First-principles data

Formula	System	Method	Remark	Layer-averaged cation Bader charge (cation layer 1, numbered from the positive face of the polarisation) [e]	Layer-averaged cation Bader charge (cation layer 2, numbered from the positive face of the polarisation) [e]	Layer-averaged cation Bader charge (cation layer 3, numbered from the positive face of the polarisation) [e]	Layer-averaged cation Bader charge (cation layer 4, numbered from the positive face of the polarisation) [e]	Layer-averaged cation Bader charge (cation layer 5, numbered from the positive face of the polarisation) [e]
a free-standing (111) film of 5 cation layers cut from polar orthorhombic (Pca21) ZrO2	polar axis c, with 1 × (O replaced by N on the positive face and H⁺ added on the negative face) per 46 Å² cell	r²SCAN+rVV10	not checked against measurements	2.63	2.65	2.68	2.68	2.66